Computed values

When NiPdGe (P4/nmm, tetragonal) is calculated with r²SCAN+rVV10, the volume is 13.3 Å³/atom.
When ReHf (Pm-3m, cubic) is calculated with r²SCAN, the density is 17.43 g/cm³, the mean distance to the nearest neighbour is 2.826 Å, the lattice constant a is 3.263 Å and the mean distance from the Hf site to its 8 nearest neighbours is 2.826 Å.
When PbFeRuZr (F-43m, cubic) is calculated with PBEsol, the elastic constant C44 is 88.53 GPa, the Poisson's ratio (Hill average) is 0.300, the longitudinal speed of sound in a polycrystal is 5.077 km/s, the transverse speed of sound in a polycrystal is 2.712 km/s and the elastic Debye temperature is 356.6 K.
When CuCaTeF (P4/nmm, tetragonal) (+0.75% equibiaxial strain in (001)) is calculated with r²SCANh, the theoretical band gap is 2.81 eV.